| Compound | Symmetry | Theory | Result | experiment |
|---|---|---|---|---|
| KMgBiCl6 | P312 | DFT (PBEsol) | elastic constant C33 13.37 GPa; elastic constant C44 6.67 GPa; Poisson's ratio (Hill average) 0.316; longitudinal speed of sound in a polycrystal 2.837 km/s; transverse speed of sound in a polycrystal 1.473 km/s; elastic Debye temperature 158.0 K | - |
| Ge3Si2C | #119 | BEEF-vdW | elastic constant C33 158.4 GPa; elastic constant C44 76.22 GPa; Poisson's ratio (Hill average) 0.201; Vickers hardness (empirical estimate) 9.705 GPa; longitudinal speed of sound in a polycrystal 6.362 km/s; transverse speed of sound in a polycrystal 3.892 km/s | - |
| Ba2AuO2Br | #166 | DFT (PBEsol) | elastic constant C33 65.34 GPa; elastic constant C44 11.98 GPa; Poisson's ratio (Hill average) 0.362; longitudinal speed of sound in a polycrystal 3.224 km/s; transverse speed of sound in a polycrystal 1.500 km/s; elastic Debye temperature 169.4 K | - |
| Hf2V3Cu | #166 | DFT (PBEsol) | elastic constant C33 296.4 GPa; elastic constant C44 76.54 GPa; Drude plasma energy (mean over directions) 3.697 eV; Drude plasma energy (in the basal plane) 3.841 eV; Drude plasma energy (along c) 3.391 eV; resistivity times mean free path, ρλ (mean over directions) 10.39 10⁻¹⁶ Ω m² | - |
| TaZn3 | #123 | HSE06 hybrid DFT | elastic constant C33 136.2 GPa; elastic constant C44 103.2 GPa; Poisson's ratio (Hill average) 0.266; longitudinal speed of sound in a polycrystal 4.468 km/s; transverse speed of sound in a polycrystal 2.522 km/s; elastic Debye temperature 337.2 K | - |
| In4B2As3Sb3 | #156 | DFT (PBEsol) | elastic constant C33 121.7 GPa; elastic constant C44 19.40 GPa; Poisson's ratio (Hill average) 0.379; Vickers hardness (empirical estimate) 2.135 GPa; longitudinal speed of sound in a polycrystal 3.573 km/s; transverse speed of sound in a polycrystal 1.578 km/s | - |
| WPtRu | P4/nmm | DFT (PBEsol) | elastic constant C33 511.8 GPa; elastic constant C44 125.1 GPa; Poisson's ratio (Hill average) 0.300; longitudinal speed of sound in a polycrystal 5.265 km/s; transverse speed of sound in a polycrystal 2.814 km/s; elastic Debye temperature 382.3 K | - |
| CsBaCO3F | P-6m2 | vdW-DF2 | elastic constant C33 72.81 GPa; elastic constant C44 11.43 GPa; Poisson's ratio (Hill average) 0.316; longitudinal speed of sound in a polycrystal 3.906 km/s; transverse speed of sound in a polycrystal 2.026 km/s; elastic Debye temperature 245.1 K | - |
| YHfAs | P4/nmm | DFT (PBEsol) | elastic constant C33 198.7 GPa; elastic constant C44 61.18 GPa; Drude plasma energy (mean over directions) 3.536 eV; Drude plasma energy (in the basal plane) 4.033 eV; Drude plasma energy (along c) 2.232 eV; resistivity times mean free path, ρλ (mean over directions) 14.71 10⁻¹⁶ Ω m² | - |
| Sr2AlTaO6 | #87 | HSE06 hybrid DFT | elastic constant C33 319.6 GPa; elastic constant C44 131.3 GPa; Poisson's ratio (Hill average) 0.241; longitudinal speed of sound in a polycrystal 7.131 km/s; transverse speed of sound in a polycrystal 4.166 km/s; elastic Debye temperature 604.7 K | - |
| Ca3CuSn2 | #123 | DFT (PBEsol) | elastic constant C33 79.33 GPa; elastic constant C44 31.97 GPa; Drude plasma energy (mean over directions) 5.317 eV; Drude plasma energy (in the basal plane) 6.079 eV; Drude plasma energy (along c) 3.303 eV; resistivity times mean free path, ρλ (mean over directions) 14.48 10⁻¹⁶ Ω m² | - |
| TiMoN | #129 | SG4 | elastic constant C33 480.6 GPa; elastic constant C44 104.4 GPa; Poisson's ratio (Hill average) 0.292; longitudinal speed of sound in a polycrystal 7.600 km/s; transverse speed of sound in a polycrystal 4.120 km/s; elastic Debye temperature 604.8 K | - |
| CaAl2Si2 | #194 | DFT (PBEsol) | elastic constant C33 93.78 GPa; elastic constant C44 27.03 GPa; Poisson's ratio (Hill average) 0.273; longitudinal speed of sound in a polycrystal 6.729 km/s; transverse speed of sound in a polycrystal 3.758 km/s; elastic Debye temperature 454.2 K | CaAl2Si2 (CaAl2Si2 type, P-3m1): Debye temperature = 390 K (calorimetric, relaxation calorimetry) |
| HfSn3S6Te2 | #156 | rVV10 | elastic constant C33 36.42 GPa; elastic constant C44 9.11 GPa; Poisson's ratio (Hill average) 0.295 | - |
| Sc2TiSnN | P4/mmm | DFT (PBEsol) | elastic constant C33 278.9 GPa; elastic constant C44 77.28 GPa; Poisson's ratio (Hill average) 0.259; longitudinal speed of sound in a polycrystal 6.441 km/s; transverse speed of sound in a polycrystal 3.675 km/s; elastic Debye temperature 480.8 K | - |
| Zr3Se5Te | #156 | rVV10 | elastic constant C33 44.53 GPa; elastic constant C44 11.40 GPa; Poisson's ratio (Hill average) 0.243 | - |
| Y2TeS | #194 | HSE06 hybrid DFT | elastic constant C33 139.8 GPa; elastic constant C44 69.60 GPa; Poisson's ratio (Hill average) 0.256; longitudinal speed of sound in a polycrystal 5.017 km/s; transverse speed of sound in a polycrystal 2.872 km/s; elastic Debye temperature 326.8 K | - |
| NbWMo2Si8 | #123 | DFT (PBEsol) | elastic constant C33 499.4 GPa; elastic constant C44 204.5 GPa; Poisson's ratio (Hill average) 0.174; longitudinal speed of sound in a polycrystal 7.968 km/s; transverse speed of sound in a polycrystal 5.003 km/s; elastic Debye temperature 687.5 K | - |
| LaPtP | P63/mmc | DFT (PBEsol) | elastic constant C33 155.6 GPa; elastic constant C44 46.20 GPa; Drude plasma energy (mean over directions) 2.614 eV; Drude plasma energy (in the basal plane) 2.958 eV; Drude plasma energy (along c) 1.732 eV; resistivity times mean free path, ρλ (mean over directions) 31.38 10⁻¹⁶ Ω m² | - |
| NbWSe2Te2 | #156 | rVV10 | elastic constant C33 53.76 GPa; elastic constant C44 7.63 GPa; Poisson's ratio (Hill average) 0.287 | - |
| RbSbTe2 | #166 | DFT (PBEsol) | elastic constant C33 47.68 GPa; elastic constant C44 18.89 GPa; Poisson's ratio (Hill average) 0.266; longitudinal speed of sound in a polycrystal 3.061 km/s; transverse speed of sound in a polycrystal 1.729 km/s; elastic Debye temperature 172.8 K | - |
| MgIn2PbCl6 | #146 | DFT (PBEsol) | elastic constant C33 20.80 GPa; elastic constant C44 9.66 GPa; Poisson's ratio (Hill average) 0.381; longitudinal speed of sound in a polycrystal 2.863 km/s; transverse speed of sound in a polycrystal 1.257 km/s; elastic Debye temperature 138.6 K | - |
| SrCuIn3 | #107 | DFT (PBEsol) | elastic constant C33 81.13 GPa; elastic constant C44 29.62 GPa; Drude plasma energy (mean over directions) 5.882 eV; Drude plasma energy (in the basal plane) 5.953 eV; Drude plasma energy (along c) 5.738 eV; resistivity times mean free path, ρλ (mean over directions) 13.20 10⁻¹⁶ Ω m² | - |
| Na2CsNbO4 | I-42m | GAM | elastic constant C33 44.66 GPa; elastic constant C44 16.96 GPa; Poisson's ratio (Hill average) 0.287; longitudinal speed of sound in a polycrystal 4.063 km/s; transverse speed of sound in a polycrystal 2.219 km/s; elastic Debye temperature 276.7 K | - |